Simulation summary

* Mo (space group Im-3m, No. 229), substrate-free layer, 0.67 nm thick, parallel to the (110) plane, slab of 3 atomic layers, ordered H adlayer (7.1 atoms/nm²) on the top surface: PBEsol on rescaled r2SCAN geometries (remark: this method missed its lab check on elements' work functions) (Φ_top + Φ_bottom)/2 4.71 eV
* a-Al2O3 (7.2 OH/nm²), C atom (bonded to 3 H and C) of intact adsorbed EtOH, adsorption density 0.90 nm⁻²: HSE06 ΔSCF on r2SCAN+rVV10 geometries (remark: not checked against measurements; one small patch, and a learned potential made the glass; the surface is metastable, as it has a lower form) core-level C 1s binding-energy shift (relative to C bonded to 3 H and C in gaseous EtOH) -0.04 eV
* parallel-stacked bilayer BN (Ab Bc registry), ε_xx = ε_yy = -1%, atomic planes listed from the bottom, A/B/C for anions and a/b/c for cations: r2SCAN+rVV10 (remark: not checked against measurements) calculated band gap 5.16 eV
* solution-phase reaction H2O2 + Si(OH)(SiH3)3 → Si(OH)(OOH)(SiH3)2 + SiH4 (solvent: water), 1 M in pure H2O, no dissociation, no explicit solvent waters: r2SCAN-D4/SMD//B3LYP-D4 (remark: checked against only a few measurements) reaction free energy at 25 °C -78.1 kJ/mol